Calculated properties

At the r2SCAN level, a nitrogen substitutional on carbon in InNb$_{4}$C$_{2}$Se [P$\bar{6}$m2] (dopant: N, 25%) shows a DOS near E$_{F}$ (about ±0.4 eV) of 0.458 states/eV per atom.
At the AM05 level, a chlorine substitutional on nickel (site 2 of 2) in trilayer nickelate Ni$_{3}$La$_{4}$O$_{8}$ (1 of 6 replaced) shows a DOS near E$_{F}$ (about ±0.4 eV) of 0.613 states/eV per atom, a spin polarisation of the electronic states near the Fermi level of -39.42 %, a M$_{tot}$ per cell of 3.159 μB and a largest atomic spin magnetic moment of 1.063 μB.